Simulation summary

monoclinic Ca1 Ce1 Cu2 O4 (space group C2/m) / r²SCAN+U / net spin moment 0.00 μ_B/atom
trigonal La1 Mg1 N4 Nb1 Zn1 (space group P31) / r2SCAN meta-GGA / net spin moment 0.00 μ_B/atom
trigonal Al2 Cr1 Mo1 O6 (space group P-3m1) / r²SCAN+U / net spin moment 0.30 μ_B/atom
hexagonal Bi2 Mn3 Sb1 (space group P63/mmc) / r2SCAN meta-GGA / net spin moment 1.94 μ_B/atom
orthorhombic Al1 Pt1 Ta1 (space group Cmcm) / HSE06 hybrid DFT / net spin moment 0.00 μ_B/atom
rhombohedral C7 Ti3 W4 (space group R-3m) / r2SCAN meta-GGA / net spin moment 0.00 μ_B/atom
tetragonal Co1 Ga2 (space group P4/mmm) / r2SCAN meta-GGA (remark: the magnetic order is undecided) / net spin moment 0.05 μ_B/atom
ilmenite-type ZnSnO3 (space group R-3) / r²SCAN+rVV10 / net spin moment 0.00 μ_B/atom